c-titanium disulfide / DFT-HSE06 / calculated band gap Eg: 0.25 eV; vs experiment: TiS2 (CdI2 type, P-3m1): band gap 0.3 eV (single crystal)
Tl3Ce2NpS6 (C2/m) / DFT-HSE06 / calculated band gap Eg: 2.36 eV